DFT results

## rhombohedral CrV(BO3)2 (R-3)
r2SCAN+U results
calculated electronic band gap: 1.65 eV